Calculated properties

A Ru atom occupying an Al lattice site (Ru_Al) in alpha-alumina (R-3c) (charge 0, spin 1/2, about C3 symmetry, nucleus: Ru with 6 O at 2.00 to 2.03 Å, part of the defect and with the most spin) was studied in HSE06 (remark: not checked against measurements), where its ¹⁰¹Ru nuclear quadrupole coupling constant e²qQ/h equals 214 MHz and its η_Q equals 0.00.